DFT results

r2SCAN with dielectric-dependent hybrid r2SCAN band edges predicts that epitaxial HfO2 on Si(001), with 6 added O atoms (remark: this method failed its lab check) has a hole tunneling barrier of 5.09 eV and an IPE barrier Φe of 1.27 eV.
r2SCAN with HSE06 band edges predicts that the Ti3Ir–a-Al2O3 interface (remark: a learned potential made the glass; doubtful) has a φBp of 4.607 eV.